First-principles data

| crystal | symmetry | theory | ρλ along the worst axis [×10⁻¹⁶ Ω m²] |
|---|---|---|---|
| Ga2Zn5Ag5 | C2/m, #12 | DFT (r2SCAN) | 14.8 |
| Ir6FeMo | P4/mmm, #123 | DFT (r2SCAN) | 14.0 |